Calculated properties

Calculations on YAuTe₂ (No. 166) with evGW0@r2SCAN yield a computed E_g^dir of 2.683 eV.

With PBEsol, we obtain for TiNiSi (P4/nmm) an elastic modulus C33 of 349.3 GPa, an elastic modulus C44 of 89.22 GPa, a ħω_p (directional average) of 2.366 eV, an ω_p (basal plane) of 2.344 eV, a bare c-axis plasma frequency ω_p,c of 2.408 eV and a ⟨ρλ⟩ (orientational average) of 22.29 10⁻¹⁶ Ω m².